{"formula": "Al/Mo co-substituted Pca2₁ Hf0.5Zr0.5O2 (Al on 12.5% of cation sites, Mo on 6.25% of cation sites)", "case": "zero stress, single Hf13Zr13Al4Mo2O64 SQS cell, homogeneous polarization switching with polar and spacer layers interchanged", "xc": "r²SCAN+rVV10", "remark": "another path to the same state is lower", "volume per cation site at the transition state [Å^3]": 34.23, "calculated energy band gap (at the transition state) [eV]": 2.3}
{"formula": "ZnO, layered hexagonal, buckling suppressed by constraint, Be dopant on 25% of cation sites", "case": "epitaxial constraint: wurtzite-phase (0001), biaxial strain 0%, single quasirandom configuration, Zn36Be12O48", "xc": "r²SCAN+rVV10", "volume per cation [Å^3]": 20.61, "c/a lattice parameter ratio": 1.616, "mean of the two in-plane normal stresses (positive in tension) [GPa]": -11.9}
{"formula": "polar orthorhombic (Pca21) HfO2 with Ba on 6.25% of the cation sites and compensating vacancies on 3.12% of the O sites", "case": "film orientation (001), biaxial strain -2%, one Hf30Ba2O62 SQS, switching path: uniform, via Pbcm, oxygen through the cation planes", "xc": "r²SCAN+rVV10", "volume per cation site at the transition state [Å^3]": 32.85, "calculated energy band gap (at the transition state) [eV]": 4.0}
{"formula": "polar orthorhombic (Pca21) ZrO2 with Se on 1.56% of the anion sites", "case": "stress-free, Zr32O63Se cell, lowest unconstrained path found for polarization reversal in 32 formula units", "xc": "r²SCAN+rVV10", "volume per cation site at the transition state [Å^3]": 34.23, "calculated energy band gap (at the transition state) [eV]": 3.2}
{"formula": "La/W co-substituted Pca2₁ Hf0.5Zr0.5O2 (La on 6.25% of cation sites, W on 3.12% of cation sites)", "case": "fully relaxed, single Zr15Hf14La2WO64 SQS", "xc": "r²SCAN+rVV10", "volume per cation [Å^3]": 34.24, "average anion off-centring along the polar direction, relative to the fluorite sites [Å]": 0.278}
{"formula": "calcium- and hafnium-codoped wurtzite GaN, with 16.7% and 16.7% of cation sites occupied, respectively", "case": "(0001)-oriented film at +2% epitaxial strain, biaxial, one Ga32Ca8Hf8N48 special quasirandom structure, uniform switching through the hexagonal layered (h-BN-type) phase", "xc": "r²SCAN+rVV10", "volume per cation site at the transition state [Å^3]": 24.34, "c/a ratio at the transition state": 1.412, "calculated energy band gap (at the transition state) [eV]": 1.7}
{"formula": "Ca/W co-substituted Pca2₁ HfO2 (Ca on 6.25% of cation sites, W on 6.25% of cation sites)", "case": "zero stress, single Hf28Ca2W2O64 SQS cell, homogeneous polarization switching with polar and spacer layers interchanged", "xc": "r²SCAN+rVV10", "remark": "another path to the same state is lower", "volume per cation site at the transition state [Å^3]": 35.29, "calculated energy band gap (at the transition state) [eV]": 3.3}
{"formula": "aluminum- and gadolinium-doped Pca2_1 Hf0.5Zr0.5O2 with the two dopants on 6.25% and 6.25% of the cation sites respectively and 3.12% of the O sites vacant for charge compensation", "case": "zero pressure, single Hf14Zr14Al2Gd2O62 SQS realization, lowest switching path found with all atoms free to move independently, 32 f.u.", "xc": "r²SCAN+rVV10", "remark": "4f levels left out", "volume per cation site at the transition state [Å^3]": 33.27, "calculated energy band gap (at the transition state) [eV]": 4.4}
{"formula": "Be+Ge co-substituted GaN in the zinc blende structure (cation site fractions: Be 8.33%, Ge 8.33%)", "case": "fully relaxed, single Ga40Be4Ge4N48 SQS", "xc": "r²SCAN+rVV10", "volume per cation [Å^3]": 21.94}
{"formula": "Hf0.5Zr0.5O2 + 18.8 at.% Tm (cation basis), orthorhombic Pbca, antipolar, with 4.69% of O sites empty to balance the dopant charge", "case": "fully relaxed, single Hf13Zr13Tm6O61 SQS", "xc": "r²SCAN+rVV10", "remark": "a more distorted form of the stress-free antipolar phase is lower", "volume per cation [Å^3]": 34.09}
{"formula": "polar orthorhombic (Pca21) HfO2 with Y on 12.5% of the cation sites and compensating vacancies on 3.12% of the O sites", "case": "film orientation (001), biaxial strain 0%, one Hf28Y4O62 SQS, switching path: uniform, via Pbcm, oxygen through the cation planes", "xc": "r²SCAN+rVV10", "volume per cation site at the transition state [Å^3]": 33.43, "calculated energy band gap (at the transition state) [eV]": 3.8}
{"formula": "polar orthorhombic (Pca21) ZrO2 with Sc on 12.5% of the cation sites and compensating vacancies on 3.12% of the O sites", "case": "film orientation (001), biaxial strain -2%, one Zr28Sc4O62 SQS, switching path: uniform, via tetragonal", "xc": "r²SCAN+rVV10", "remark": "the polar phase is strongly distorted", "volume per cation site at the transition state [Å^3]": 32.77, "calculated energy band gap (at the transition state) [eV]": 4.2}
{"formula": "HfO2:(Y,H) in the polar Pca2₁ phase, 3.12% cation-site Y and 1.56% anion-site H", "case": "zero stress, single Hf31YO63H SQS cell, homogeneous polarization switching with polar and spacer layers interchanged", "xc": "r²SCAN+rVV10", "remark": "another path to the same state is lower", "volume per cation site at the transition state [Å^3]": 35.32, "calculated energy band gap (at the transition state) [eV]": 5.3}
{"formula": "wurtzite AlN with B on 4.17% of the cation sites and Gd on 4.17% of the cation sites", "case": "stress-free, one quasi-random Al44B2Gd2N48 cell, lowest unconstrained path found for polarization reversal in 48 formula units", "xc": "r²SCAN+rVV10", "remark": "4f levels left out", "volume per cation site at the transition state [Å^3]": 21.34, "c/a ratio at the transition state": 1.597, "calculated energy band gap (at the transition state) [eV]": 4.0}
{"formula": "Zn0.67Mg0.33O with 8.33% cation-site Sc doping compensated by 4.17% cation-site vacancies in the layered-hexagonal (h-BN-type) phase, layers held planar", "case": "fully relaxed, single Zn26Mg16Sc4O48 SQS", "xc": "r²SCAN+rVV10", "volume per cation [Å^3]": 22.47, "c/a lattice parameter ratio": 1.260}
{"formula": "rocksalt-structured ZnO with 4.17% of its cation sites taken by Na and 4.17% by Y", "case": "fully relaxed, single Zn44Na2Y2O48 SQS", "xc": "r²SCAN+rVV10", "volume per cation [Å^3]": 19.77}
{"formula": "wurtzite AlN with Ti on 8.33% of the cation sites and C on 8.33% of the anion sites", "case": "stress-free, one quasi-random Al44Ti4C4N44 cell, uniform polarization reversal through the layered hexagonal structure", "xc": "r²SCAN+rVV10", "volume per cation site at the transition state [Å^3]": 20.07, "c/a ratio at the transition state": 1.304, "calculated energy band gap (at the transition state) [eV]": 1.9}
{"formula": "polar orthorhombic (Pca21) Hf0.25Zr0.75O2 with La on 6.25% of the cation sites and compensating vacancies on 1.56% of the O sites", "case": "zero external stress, single Zr23Hf7La2O63 SQS cell, concerted ferroelectric switching via tetragonal geometry", "xc": "r²SCAN+rVV10", "volume per cation site at the transition state [Å^3]": 34.49, "calculated energy band gap (at the transition state) [eV]": 3.9}
{"formula": "zinc blende GaN with Be on 8.33% of the cation sites and Hf on 8.33% of the cation sites", "case": "stress-free, one quasi-random Ga40Be4Hf4N48 cell", "xc": "r²SCAN+rVV10", "volume per cation [Å^3]": 22.59}
{"formula": "lithium- and phosphorus-codoped wurtzite GaN, with 4.17% and 4.17% of cation sites occupied, respectively", "case": "zero pressure, single Ga44Li2P2N48 SQS realization, lowest switching path found with all atoms free to move independently, 48 f.u.", "xc": "r²SCAN+rVV10", "volume per cation site at the transition state [Å^3]": 22.89, "c/a ratio at the transition state": 1.642, "calculated energy band gap (at the transition state) [eV]": 1.8}
{"formula": "Sr+Ti co-substituted GaN in the zinc blende structure (cation site fractions: Sr 25%, Ti 25%)", "case": "fully relaxed, single Ga24Sr12Ti12N48 SQS", "xc": "r²SCAN+rVV10", "volume per cation [Å^3]": 27.20}